Computed values

r2SCAN+rVV10 predicts that BiAuTe₂ (R3̄m, #166) has a volume of 28.1 Å³ per atom.
r²SCAN predicts that L12 Mn₃Ir has a reflectance (450 nm) of 60 %, a reflectance (550 nm) of 61 %, a reflectance (633 nm) of 59 % and a reflectance (650 nm) of 60 %.
r²SCAN predicts that Fr₄NaCd₃F₁₂ (Im3̄m, #229) has a theoretical band gap with spin-orbit coupling of 0.00 eV.
r2SCAN+rVV10 gives RbTl₂In₃Cl₆ (C2/m, #12) a field gradient Vzz (Rb) of -0.65 ×10²¹ V/m², a field gradient's asymmetry (Rb) of 0.58, a quadrupole coupling size (Rb) of 2.11 MHz, a highest NQR line (Rb) of 1.11 MHz, a field gradient Vzz (Tl) of 1.14 ×10²¹ V/m² and a field gradient's asymmetry (Tl) of 0.27.
r2SCAN+rVV10 predicts that K₂Pu₂HfSe₆ (C2/m, #12) has an energy above hull of 20 meV/atom, a cohesive energy of 4.66 eV/atom and a density of 6.01 g/cm³.
r2SCAN+rVV10 gives K₄La₃UTe₈ (R3̄m, #166) an electron effective mass of 0.63 electron masses.
r²SCAN gives Fe₃Ga (I4/mmm, #139) a width of hyperbolic range of 0.00 eV and a mean interband ε2 from 800 to 2500 nm of 21.
r2SCAN+rVV10 gives PtSe (R3̄m, #166) a volume of 19.6 Å³ per atom.
r²SCAN predicts that Ni2Ge (P63/mmc) has an absorption of a small sphere in water (400 to 700 nm) of 20 μm²/μm³ and an absorption of a small sphere in water (700 to 1350 nm) of 6.6 μm²/μm³.
r²SCAN predicts that Sc₅Pd₂Ga₅ (Immm, #71) has a nearest neighbours (Pd–Ga) of 2.52 Å, a nearest neighbours (Ga–Ga) of 2.56 Å, a nearest neighbours (Sc–Ga) of 2.82 Å and a nearest neighbours (Sc–Pd) of 2.84 Å.
r²SCAN gives Ca₁₂Ag₆In (Im3̄, #204) a reflectance (450 nm) of 59 %, a reflectance (550 nm) of 65 %, a reflectance (633 nm) of 65 % and a reflectance (650 nm) of 65 %.
r²SCAN predicts that Zr₂Rh (Pnma, #62) has a formation energy of -0.59 eV per atom.
r2SCAN+rVV10 predicts that Sr₃ScP₃ (Pnma, #62) has an energy above hull of 0.0 meV/atom, a cohesive energy of 4.37 eV/atom and a density of 3.44 g/cm³.
r²SCAN gives Nb2CrIr9 (P4/mmm) a sizes of spin moments (with spin-orbit coupling, Cr) of 2.44 μB and a net spin moment (with spin-orbit coupling) of 1.57 μB per formula unit.
r2SCAN+U gives KMn(CO₃)(PO₄) (P2₁, #4) a nearest neighbours (C–O) of 1.22 Å, a nearest neighbours (P–O) of 1.52 Å, a nearest neighbours (Mn–O) of 1.87 Å and a nearest neighbours (K–O) of 2.79 Å.
r²SCAN gives Ta₄AuC₃ (P6₃/mmc, #194) a resistivity times mean free path along worst axis of 24.3 ×10⁻¹⁶ Ω m².
r²SCAN predicts that LaRhIrO₆ (P3̄1c, #163) has a gap slope with pressure of -1.8 meV/GPa, a theoretical gap slope with log volume of 0.26 eV, a theoretical least direct gap slope with log volume of 0.01 eV, a log moment slope with log volume of 0.26 and a hydrostatic bulk modulus of 144 GPa.
r2SCAN+U gives YBi3Cr4O12 (Pm) an elastic constant (C11) of 307 GPa, an elastic constant (C12) of 129 GPa, an elastic constant (C13) of 158 GPa, an elastic constant (C22) of 335 GPa, an elastic constant (C23) of 125 GPa and an elastic constant (C33) of 284 GPa.
r2SCAN+U+rVV10 gives Rb₃NaCr₂Cl₉ (P3̄m1, #164) a formation energy of -1.86 eV per atom.
r²SCAN predicts that TiNbRu₂ (P4/mmm, #123) has an electrons per atom (filled shells, Ti 3d) of 2.7, a band centre from the Fermi level (filled shells, Ti 3d) of -3.12 eV, an electrons per atom (filled shells, Nb 4d) of 4.1, a band centre from the Fermi level (filled shells, Nb 4d) of -3.29 eV, an electrons per atom (filled shells, Ru 4d) of 7.3 and a band centre from the Fermi level (filled shells, Ru 4d) of -3.42 eV.
r2SCAN+U gives LiMnF₄·H₂O (Pnma, #62) a site moments (Mn) of 3.29 μB.
r²SCAN gives Zr₆PdIn (Pm3̄, #200) a magnetisation of 0.027 T and a spin polarisation at Fermi level of -3 %.
r²SCAN predicts that Y₂SiS₅ (P2₁/c, #14) has an elastic constant (C11) of 102 GPa, an elastic constant (C12) of 61.7 GPa, an elastic constant (C13) of 41.5 GPa, an elastic constant (C22) of 127 GPa, an elastic constant (C23) of 37.8 GPa and an elastic constant (C33) of 116 GPa.
r²SCAN predicts that HfTi₂Nb₃ (P1̄, #2) has a states at the Fermi level per eV per atom of its element (Hf 5d) of 1.04, a states at the Fermi level per eV per atom of its element (Ti 3d) of 1.40 and a states at the Fermi level per eV per atom of its element (Nb 4d) of 1.02.